Calculated properties

the surface reaction SiBr₂Cl_ads → SiBr₂_ads + Cl_ads on C54-type TiSi₂(131) terminated by both Si and Ti atoms (axis convention a < b < c) was studied in rev-vdW-DF2 (remark: a reactant or product has no intact minimum; further bonds break past the saddle), where its stretched Cl-Si bond length in the TS geometry (bond breaking) equals 3.52 angstrom, its ν_imag of the transition state (magnitude, slab frozen) equals 35 cm⁻¹, its total net Bader charge of the adsorbed species in the TS geometry equals -1.01 e and its E_ZPE(TS) − E_ZPE(IS) equals -0.01 eV. the reaction SiClI* → SiI* + Cl* on Si-terminated NbSi2(10-12) was studied in rev-vdW-DF2, where its stretched Cl-Si bond length in the TS geometry (bond breaking) equals 2.52 angstrom, its ν_imag of the transition state (magnitude, slab frozen) equals 93 cm⁻¹, its total net Bader charge of the adsorbed species in the TS geometry equals -0.54 e and its E_ZPE(TS) − E_ZPE(IS) equals -0.01 eV. the reaction SiBr2Cl* → SiBr2* + Cl* on Si-terminated Mo3Si(110) was studied in rev-vdW-DF2, where its stretched Cl-Si bond length in the TS geometry (bond breaking) equals 3.07 angstrom, its ν_imag of the transition state (magnitude, slab frozen) equals 89 cm⁻¹, its total net Bader charge of the adsorbed species in the TS geometry equals -0.64 e and its E_ZPE(TS) − E_ZPE(IS) equals -0.01 eV.